First-principles data

Within HSE, the (100) surface plane of Mg3MnO4 (I4/mmm, tetragonal) (t_film = 10.6 Å) (remark: not the ground state) is found to have a surface energy of 0.8 J/m².